With DFT-HSE06, we obtain for Ba substituting for Rb (Ba_Rb) in tetragonal RbLaMo2O8 (rubidium lanthanum molybdenum oxide) (P4/nnc) (1 in 4) a calculated largest eigenvalue gap in the neighborhood of the Fermi level of 4.937 eV and a calculated E_LUMO − E_HOMO of 0.000 eV.